First-principles data

At the DFT (r2SCAN) level, Mo segregated at the Σ9 (221)[1-10] symmetric tilt grain boundary in fcc Ir (substituting for Ir 1.7 Å from the boundary plane, one solute atom per 0.89 nm²) (remark: this method missed its lab check) shows an E$_{seg}$ vs. substitutional solute in bulk Ir (E$_{seg}$ < 0: segregation favored) of 0.15 eV.